DFT results

tetragonal KLiF2 in P4_12_12
functional: DFT-r2SCAN
magnetic moment per atom: 0.00 μB/atom

monoclinic ThI3F in C2/m
functional: r²SCAN+rVV10
volume per atom: 37.7 A^3/atom

rhombohedral CrMoO3 in R-3
functional: r²SCAN+rVV10
crystal density: 6.51 g/cm^3

tetragonal Rb4ScCr2F12 in I4_1md
functional: DFT-HSE06
calculated lowest direct bandgap: 4.03 eV
crystal density: 3.82 g/cm^3

α-ThCl4
functional: DFT-r2SCAN
formation energy per atom: -2.52 eV per atom
observed: formation enthalpy -1186.8 kJ/mol, or -2.4601 eV/atom (tetragonal, 298 K)

TaVO4 in I41md
functional: r²SCAN+rVV10
crystal density: 7.47 g/cm^3
energy relative to competing phases: -37 meV per atom
atomization energy per atom: 7.10 eV per atom

orthorhombic EuGaAlS4 in Ama2
functional: DFT-r2SCAN
formation energy per atom: -1.50 eV per atom

cubic ThAs in Fm-3m
functional: DFT-PBEsol
magnetic moment per atom: 0.00 μB/atom

tetragonal MgZr2In5 in I4/mmm
functional: DFT-r2SCAN
shear modulus: 39 GPa
elastic modulus (E): 102 GPa

tetragonal AgCu2NbSe4 in I-42m
functional: vdW-DF-cx
crystal density: 6.12 g/cm^3

trigonal MoTe2 in P31m
functional: r²SCAN+rVV10
magnetic moment per atom: 0.00 μB/atom

cubic Mg6Ni8Zn8Ge7 in Fm-3m
functional: DFT-r2SCAN
formation energy per atom: -0.10 eV per atom